First-principles data

Task: estimate the hybrid DFT (HSE06) result for FeS [P-6m2] (at 3 GPa) (remark: not the ground state).
Answer: density of states N(E) averaged over approximately EF ± 0.2 eV 0.204 states/eV per atom, spin polarization near EF 9.66 % and highest spin magnetic moment among all atomic sites 3.459 μ_B
Experiment gives FeS (hexagonal) at ambient pressure an ordered moment of 4 μB (for Fe, neutron diffraction).

Task: estimate the r²SCAN+SOC result for Ti4ZrSiN2 [P-6m2, No. 187].
Answer: density of states N(E) averaged over approximately EF ± 0.2 eV 0.634 states/eV per atom